[PBE0-D3(BJ)/SMD//B3LYP-D4] the aqueous cleavage of the Si-Si bond of SiH3-SiH3 (a cluster model of silicon) by F⁻, 6 further explicit waters, etchant at 1 mol/L, associative path (remark: this method missed its lab check): Gibbs energy of the reactant complex relative to the separated reactants (25 °C) = 22.1 kJ/mol, Gibbs energy of the first transition state relative to the separated reactants (Si-F forms, 25 °C) = 60.9 kJ/mol, Gibbs energy of the first intermediate relative to the separated reactants (adduct, 25 °C) = 52.9 kJ/mol, Gibbs energy of the second intermediate relative to the separated reactants (with the bond broken and a new group on the center, 25 °C) = 89.2 kJ/mol, Gibbs energy of the third intermediate relative to the separated reactants (with the bond broken and a new group on the center, 25 °C) = 86.3 kJ/mol, Gibbs energy of the product complex relative to the separated reactants (25 °C) = -24.6 kJ/mol
[ωB97M-V/SMD//B3LYP-D4] oxidation by aqueous H₂O₂ of the Ge–H bond in SiGe modeled as a Ge(GeH₃)(SiH₃)₂–H cluster, 3 further explicit waters, etchant at 1 mol/L, one-step oxidation (remark: this method missed its lab check): Gibbs energy of the reactant complex relative to the separated reactants (25 °C) = 27.5 kJ/mol, Gibbs energy of the product complex relative to the separated reactants (25 °C) = -326.6 kJ/mol
[PBE0-D3(BJ)/SMD//B3LYP-D4] the aqueous oxidation of the Si-Si bond of Si(OH)2-Si on an edge of a ten-atom cage cut from silicon and capped with H, as on a (100) face (a cluster model of silicon) by H2SO5, 3 further explicit waters, etchant at 1 mol/L, its parts already together, multistep oxidation (remark: this method missed its lab check): Gibbs energy of the reactant complex relative to the separated reactants (25 °C) = 10.7 kJ/mol, Gibbs energy of the first transition state relative to the separated reactants (Si-O forms and H transfer, 25 °C) = 71.7 kJ/mol, Gibbs energy of the intermediate relative to the separated reactants (adduct, 25 °C) = 49.1 kJ/mol, Gibbs energy of the second transition state relative to the separated reactants (Si-O forms, Si-Si breaks, O-O breaks and 2 H transfers, 25 °C) = 71.0 kJ/mol, Gibbs energy of the product complex relative to the separated reactants (25 °C) = -488.6 kJ/mol
[PBE0-D3(BJ)/SMD//B3LYP-D4] OH⁻-induced Si–Si cleavage of Si(SiH₃)₂(OH)-SiH₃ in water (cluster model for Si), 6 further explicit waters, etchant at 1 mol/L, associative path (remark: this method missed its lab check): Gibbs energy of the reactant complex relative to the separated reactants (25 °C) = -23.1 kJ/mol, Gibbs energy of the first transition state relative to the separated reactants (Si-O forms and H transfer, 25 °C) = 30.3 kJ/mol, Gibbs energy of the first intermediate relative to the separated reactants (adduct, 25 °C) = 14.7 kJ/mol, Gibbs energy of the second transition state relative to the separated reactants (Si-Si breaks, 25 °C) = 33.3 kJ/mol, Gibbs energy of the second intermediate relative to the separated reactants (with the bond broken and a new group on the center, 25 °C) = 8.5 kJ/mol, Gibbs energy of the third transition state relative to the separated reactants (H transfer, 25 °C) = 6.9 kJ/mol
[ωB97M-V/C-PCM//B3LYP-D4] Si-N bond scission by aqueous HF in Si(NH₂)₂(OH)-NHSiH₃ (a model cluster for Si3N4), 4 further explicit waters, etchant at 1 mol/L, associative path (remark: this method missed its lab check): Gibbs energy of the reactant complex relative to the separated reactants (25 °C) = 4.4 kJ/mol, Gibbs energy of the first transition state relative to the separated reactants (Si-F forms, 25 °C) = 20.9 kJ/mol, Gibbs energy of the first intermediate relative to the separated reactants (adduct, 25 °C) = -38.8 kJ/mol, Gibbs energy of the second transition state relative to the separated reactants (H transfer, 25 °C) = 19.3 kJ/mol, Gibbs energy of the second intermediate relative to the separated reactants (adduct, 25 °C) = 12.1 kJ/mol, Gibbs energy of the third transition state relative to the separated reactants (2 H transfers, 25 °C) = 18.3 kJ/mol
[DLPNO-CCSD(T)/CBS//B3LYP-D4 plus ωB97M-V/SMD solvation] H₃O⁺-mediated Al–N bond hydrolysis in Al(OH)₂(H₂O)–NH₂ (AlN cluster model) in aqueous solution, 3 further explicit waters, etchant at 1 mol/L, hydrolysis (remark: this method missed its lab check; includes the metal's uptake of water; the metal may hold too few waters): Gibbs energy of the reactant complex relative to the separated reactants (25 °C) = -4.9 kJ/mol, Gibbs energy of the transition state relative to the separated reactants (Al-N breaks and H transfer, 25 °C) = 35.6 kJ/mol, Gibbs energy of the product complex relative to the separated reactants (25 °C) = -24.1 kJ/mol
[LC-ωPBE-D3(BJ)/SMD//B3LYP-D4] Si-Ge bond oxidation in an aqueous medium with HO₂⁻ as the oxidant (SiGe represented by a Si(GeH₃)(OH)F-GeH₃ cluster), 3 further explicit waters, etchant at 1 mol/L, multistep oxidation (remark: this method missed its lab check): Gibbs energy of the reactant complex relative to the separated reactants (25 °C) = -24.0 kJ/mol, Gibbs energy of the first transition state relative to the separated reactants (Si-O forms and 2 H transfers, 25 °C) = 18.6 kJ/mol, Gibbs energy of the first intermediate relative to the separated reactants (adduct, 25 °C) = -17.3 kJ/mol, Gibbs energy of the second transition state relative to the separated reactants (Si-Ge breaks, 25 °C) = 3.2 kJ/mol, Gibbs energy of the second intermediate relative to the separated reactants (with the bond broken and a new group on the center, 25 °C) = -13.3 kJ/mol, Gibbs energy of the third transition state relative to the separated reactants (Ge-O forms, O-O breaks and H transfer, 25 °C) = 46.0 kJ/mol
[r²SCAN-D4/SMD//B3LYP-D4] etch reaction of GeH(GeH₃)(OH)-GeH₃ with NH₄⁺/HF₂⁻ (germanium cluster model, Ge-Ge bond breaking, aqueous), 3 further explicit waters, etchant at 1 mol/L, its parts already together, direct path with no adduct (remark: this method missed its lab check): Gibbs energy of the reactant complex relative to the separated reactants (25 °C) = 20.4 kJ/mol, Gibbs energy of the transition state relative to the separated reactants (Ge-F forms, Ge-Ge breaks and H transfer, 25 °C) = 132.9 kJ/mol, Gibbs energy of the product complex relative to the separated reactants (25 °C) = 5.4 kJ/mol